| compound | space group | case | theory | remark | result |
|---|---|---|---|---|---|
| Cs₄BaSrTh₂O₈ | C2/m | (0 0 1) facet | G₀W₀@r2SCAN, with the vacuum from r2SCAN | - | IP (G0W0, most stable surface) 2.92 eV; G0W0 electron affinity -1.32 eV |
| TlInWO₆ | P321 | - | HSE | - | mean atomic volume 12.7 Å^3/atom |
| LiScNbAl | F4̄3m | (1 1 0) facet | r²SCAN | - | surface energy σ 1.54 J/m² |
| Cu₃Pd₁₂SnS₇ | R3m | - | r2SCANh | - | ΔEf -0.35 eV per atom |
| PdSnTe | Pbca | - | r²SCAN | - | ΔEf -0.45 eV per atom |
| TaNi12CuZn2 | I4/mmm | - | r²SCAN | - | compression modulus 207 GPa |
| KC2As | Cmcm | - | r²SCAN | - | mean atomic volume 20.4 Å^3/atom |
| TbMoSi | Pmmn | - | GGA-PBEsol | - | ΔEf -0.57 eV per atom |
| Ag₂HgGeTe₃S | Cm | - | r2SCAN+rVV10 | - | net magnetic moment μ 0.00 μB per atom |
| CoMn₃MoN₅ | P6₃mc | - | r²SCAN | - | ΔEf -0.46 eV per atom |
| rock-salt AmTe | - | (1 0 0) facet | r2SCAN+rVV10 | - | surface energy σ 0.57 J/m² |
| Bi₂Hf₃₁Ti₁₁O₈₈ | P1 | - | r²SCAN | - | ΔEf -3.52 eV per atom |
| Be₂(BO₃)F | Pbca | - | r²SCAN | - | shear modulus G 60 GPa; elastic modulus 139 GPa |
| Ti₆Nb₂₁C₂₆ | Fm3̄m | - | r²SCAN | - | net magnetic moment μ 0.00 μB per atom |
| Cs₃ErAs₂ | Pccm | - | r²SCAN | - | mean atomic volume 43.4 Å^3/atom |
| BeIn₂O₄ | Pnma | (1 2 1) facet | r²SCAN | - | surface energy σ 1.44 J/m² |
| CaDy₂O₄ | Fd3̄m | - | r2SCAN+rVV10 | 4f moments left out | net magnetic moment μ 0.00 μB per atom |
| BaCuScS₃ | Cmcm | (0 1 1) facet | r²SCAN | - | surface energy σ 0.57 J/m² |
| Ni₂GeAs | P6̄m2 | - | r²SCAN | - | mean atomic volume 13.9 Å^3/atom |
| Ta4Ir5Ga | P2/m | - | r²SCAN | - | ΔEf -0.59 eV per atom |
| In2TeSe2 | R-3m | - | r2SCAN+rVV10 | - | net magnetic moment μ 0.00 μB per atom |
| Tl₆Cd₂Br₃Cl₇ | Pm | (2 1 1̄) facet | r2SCAN+rVV10 | - | surface energy σ 0.27 J/m² |
| LiSr2Mg2GaN4 | P21/m | - | r²SCAN | - | compression modulus 99 GPa |
| BiCuTe₂ | Pnma | - | r2SCAN+D4 | - | net magnetic moment μ 0.00 μB per atom |